First-principles data

| compound | space group | functional | ⁷Li nuclear quadrupole resonance frequency [MHz] | ⁷Li quadrupolar coupling constant [MHz] |
|---|---|---|---|---|
| Li3CsF4 | P-62c, no. 190 | r2SCAN meta-GGA | 0.214 | 0.429 |